Simulation summary

Crystal & Space group & System & Method & CBM effective mass [m₀] \\
\hline
trigonal Na$_3$LiS$_4$ (sodium lithium sulfide) & No. 164 & - & DFT-PBEsol & 0.64 \\
PbCdS2 & P3m1 & at 1 GPa & DFT (r2SCAN) & 0.42 \\
Rb3As5O9 & P31m & - & DFT-PBE & 0.64 \\
trigonal Lu$_3$C$_2$I & No. 164 & - & DFT (r2SCAN) & 0.34 \\
monoclinic Ge$_2$STe & No. 8 & +2.4% uniaxial strain along [100], other dimensions held & rev-vdW-DF2 & 0.18 \\
ScTeCl & - & two-dimensional (2D) nanosheet, -2% uniaxial strain along a shortest lattice vector & DFT (r2SCAN) & 0.90 \\
tetragonal HfZrGe$_2$O$_8$ & No. 115 & - & DFT-PBE & 0.25 \\
GeSi3O8 & C2/m & -1.5% biaxial strain in the (100) plane & DFT-PBEsol & 0.46 \\
MgZn2O3 & P3m1 & -3% uniaxial strain along [1-100], other dimensions held & DFT-PBEsol & 0.22 \\
defect chalcopyrite zinc thiogallate & No. 82 & +2% biaxial strain in the (001) plane & DFT-PBEsol & 0.21 \\
rhombohedral ScGa$_2$AlSe$_6$ (scandium gallium aluminum selenide) & No. 146 & - & DFT-PBE & 0.13 \\
tetragonal Zn$_5$S$_4$Se & No. 119 & -1.2% biaxial strain in the (001) plane & DFT-PBEsol & 0.15 \\
trigonal Cu$_2$InAlSe$_4$ (copper indium aluminum selenide) & No. 164 & +2.25% uniaxial strain along [11-20], other dimensions held & DFT-PBE & 0.13 \\
monoclinic Y$_3$In$_2$Al$_2$GaN$_8$ & No. 8 & +2.4% uniaxial strain along [100] & DFT (LDA) & 0.69 \\
orthorhombic TiSiC$_2$ & No. 46 & - & DFT-PBE & 0.81 \\
orthorhombic Cd$_3$ZnTe$_2$Se$_2$ & No. 38 & -2.4% uniaxial strain along [001] & DFT (r2SCAN) & 0.10 \\